DFT results

According to DFT (LDA), Ge2Bi2Te5 (R3m) has a theoretical energy separation between the highest filled and lowest empty states of 0.188 eV.

According to DFT-HSE06, a neutral Li_i center in Ba2ScBiO6 (R-3, no. 148) (30-atom cell) has a theoretical energy separation between the highest filled and lowest empty states of 0.694 eV and a largest atomic spin magnetic moment of 0.169 μB.

At the PBE0 level, Li6Ta6O17N (P1) shows a theoretical energy separation between the highest filled and lowest empty states of 3.188 eV and a largest atomic spin magnetic moment of 0.536 μB.

At the DFT (LDA) level, a Se_I center in ZrVI6 (P-31m, no. 162) (1 in 18) (remark: not the ground state; doubtful: the moment doesn't fit the electron count, so bands are partly filled on this k-mesh) shows a theoretical energy separation between the highest filled and lowest empty states of 0.000 eV.

According to DFT-PBEsol, an Au_Hg center (site 4 of 4) in Hg4Zn2Se3Te3 (Pm, no. 6) (1 in 8) has a theoretical energy separation between the highest filled and lowest empty states of 0.000 eV.

At the DFT-PBEsol level, a neutral Si vacancy in Ag2CdSiSeTe3 (Cm) (32-atom cell) shows a theoretical energy separation between the highest filled and lowest empty states of 0.000 eV and a theoretical widest band gap in the vicinity of the Fermi level of 0.217 eV.

At the DFT-HSE06 level, Cu2ZnGeTe4 (I-42m, no. 121) shows a theoretical energy separation between the highest filled and lowest empty states of 0.560 eV.

According to DFT-r2SCAN, Ge substituting for O in rhombohedral BaTiO3 (R3m) (1 in 21) has a theoretical energy separation between the highest filled and lowest empty states of 1.101 eV.

At the DFT-HSE06 level, a Mo_Ge center in GeSb2Te4 (R3m, no. 160) (1 in 4) (remark: doubtful: the moment doesn't fit the electron count, so bands are partly filled on this k-mesh) shows a theoretical energy separation between the highest filled and lowest empty states of 0.000 eV, a cell spin magnetic moment of 3 μB and a largest atomic spin magnetic moment of 2.471 μB.

According to DFT-HSE06, a Si_In center (site 1 of 3) in In3Ga3B2As8 (Pm, no. 6) (1 in 6) has a theoretical energy separation between the highest filled and lowest empty states of 0.000 eV.

At the DFT-HSE06 level, a Nb_Ge center in orthorhombic GeSe (12.5% Nb) shows a theoretical energy separation between the highest filled and lowest empty states of 0.000 eV.

According to DFT (LDA), V substituting for Ag in delafossite AgInO2 (R-3m) (1 in 13) (remark: doubtful: the moment doesn't fit the electron count, so bands are partly filled on this k-mesh) has a theoretical energy separation between the highest filled and lowest empty states of 0.000 eV.

At the DFT-HSE06 level, Au substituting for W in hexagonal WSi2 (P6222) (1 in 9) shows a theoretical energy separation between the highest filled and lowest empty states of 0.000 eV.

At the DFT-r2SCAN level, a neutral V_Zn center (site 5 of 6) in CdZn6Te7 (R3m, no. 160) (42-atom cell) shows a theoretical energy separation between the highest filled and lowest empty states of 0.000 eV.

At the HSEsol level, ZrRh3B (Pm-3m) shows a theoretical energy separation between the highest filled and lowest empty states of 0.000 eV.

At the DFT-r2SCAN level, a S_P center (site 1 of 2) in In2NP (P3m1, no. 156) (1 in 8) shows a theoretical energy separation between the highest filled and lowest empty states of 0.000 eV.

According to r2SCAN+rVV10, a neutral V_Se center in Mo2S2SeTe (P-6m2, no. 187) (36-atom cell) (remark: doubtful: the smearing may have much effect on the result) has a theoretical energy separation between the highest filled and lowest empty states of 0.026 eV.

At the r2SCAN+rVV10 level, germanium-site vanadium in GeAs2Te4 (R-3m, no. 166) (1 in 4) shows a theoretical energy separation between the highest filled and lowest empty states of 0.185 eV.

According to HISS, a neutral O vacancy (next to 2 Ni and 1 Ta) in NiTaO4 (I41md) (36-atom cell) (remark: doubtful: the run may have ended in a false, metastable or unconverged electronic or spin state) has a theoretical energy separation between the highest filled and lowest empty states of 0.000 eV.

At the optB86b-vdW level, a neutral V_Sb center (site 1 of 3) in B6P2AsSb3 (P3m1, no. 156) (48-atom cell) shows a theoretical energy separation between the highest filled and lowest empty states of 0.000 eV.

At the DFT (LDA) level, a Hf_Ti center in TiRhCuSn (F-43m, no. 216) (1 in 8) shows a theoretical energy separation between the highest filled and lowest empty states of 0.000 eV.

According to r2SCAN+D3(BJ)-ATM, Pd substituting for Lu in M-type LuTaO4 (C2/c) (1 in 4) has a theoretical energy separation between the highest filled and lowest empty states of 0.869 eV.

At the DFT-HSE06 level, In4Ga4As3Sb5 (Pmm2, no. 25) shows a theoretical energy separation between the highest filled and lowest empty states of 0.152 eV.

According to DFT-HSE06, a Fe_Ni center (site 3 of 3) in Ba6Ni5O15 (R32, no. 155) (1 in 5) has a theoretical energy separation between the highest filled and lowest empty states of 2.243 eV, a cell spin magnetic moment of 4 μB and a largest atomic spin magnetic moment of 1.947 μB.